First-principles data

We ran r²SCAN on a (10-2) slab of monoclinic OsSi2P4 (Pc) and found that its E_surf is 1.47 J m⁻².

We ran r²SCAN+U+rVV10 on a (010) slab of orthorhombic Cu(NO3)2 (Pbca) and found that its E_surf is 0.25 J m⁻².

When a (10-10) slab of hexagonal TiMoC2 (P6_3/mmc) is calculated with r²SCAN, the E_surf is 2.83 J m⁻².

We ran r²SCAN+rVV10 on a (100) slab of orthorhombic YCuS2 (Pnma) and found that its E_surf is 0.81 J m⁻².

When the (201) surface of Sc2Hf5Nb3C10 (P21/m) is calculated with r²SCAN, the E_surf is 2.19 J m⁻².

We ran r²SCAN on a (111) slab of cubic ScZrAgGa (F-43m) and found that its E_surf is 1.48 J m⁻².

When a (11-23) slab of rhombohedral CdIn4As4Se (R3m) is calculated with r²SCAN+rVV10, the E_surf is 0.74 J m⁻².

We ran r²SCAN on the (001) surface of Na2Ti3O7 (P21/m) (remark: may be polar) and found that its E_surf is 1.46 J m⁻².